Calculated properties

When tetragonal (P42/nmc) HfO$_{2}$ with La on 12.5% of the cation sites and compensating vacancies on 3.12% of the O sites, the dopants filling adjacent cation planes in turn normal to the polar phase's a axis (relaxed lattice, Hf$_{28}$La$_{4}$O$_{62}$ simulation cell) is calculated with DFT (PBEsol) (remark: the same calculation in r2SCAN+rVV10 missed its lab check; the tetragonal cell is distorted, and is tetragonal only on average; linear only in small fields), the mean static permittivity (at fixed strain) is 32.1, the lowest principal static permittivity (at fixed strain) is 27.7, the middle principal static permittivity (at fixed strain) is 30.2 and the highest principal static permittivity (at fixed strain) is 38.3.